Calculated properties

SnSi3 [P2/m] was studied in PET-MAD-S 1.6 (machine-learned potential), where its volume per atom equals 23.5 Å3/atom.

Within DFT-PBEsol, CdZn4Te5 [R3m] is found to have a volume per atom of 29.1 Å3/atom.

Within LAK, STeY$_{2}$ [#194] is found to have a volume per atom of 25.9 Å3/atom.

Within DFT (r2SCAN), Au$_{9}$LiPd$_{2}$ [#164] is found to have a volume per atom of 16.7 Å3/atom.

LiYTe2 [R-3m] was studied in PET-MAD-S 1.6 (machine-learned potential), where its volume per atom equals 28.6 Å3/atom.

Within r²SCAN+rVV10+SOC, titanium monosilicide [#63] is found to have a volume per atom of 14.7 Å3/atom.

Within DFT-PBEsol, Ba2STe [R3m] is found to have a volume per atom of 48.6 Å3/atom.

Mg$_{3}$O$_{4}$Zn [#221] was studied in MACE-MPA-0 (machine-learned potential), where its volume per atom equals 9.8 Å3/atom.

BaCdInPd [#160] was studied in hybrid DFT (HSE06), where its volume per atom equals 29.1 Å3/atom.

Within B3LYP, GeSi [#156] (1.5 GPa) is found to have a volume per atom of 21.7 Å3/atom.

Within PET-OMat-S (machine-learned potential), N$_{4}$NbRuZr$_{2}$ [#25] is found to have a volume per atom of 11.8 Å3/atom.

FSSc [#129] was studied in GAM, where its volume per atom equals 14.2 Å3/atom.

Within DFT (r2SCAN), GeHf$_{2}$ [#140] (under uniaxial strain of +3% in the [100] direction) is found to have a volume per atom of 19.5 Å3/atom.

Hf$_{7}$N$_{4}$Ti [#44] was studied in DFT (r2SCAN), where its volume per atom equals 15.0 Å3/atom.

Within DFT-PBEsol, As$_{2}$CrZr [#164] is found to have a volume per atom of 17.8 Å3/atom.

Cs$_{3}$PS$_{3}$ [#160] (under uniaxial strain of +0.75% in the [1$\bar{1}$00] direction) was studied in TM, where its volume per atom equals 32.6 Å3/atom.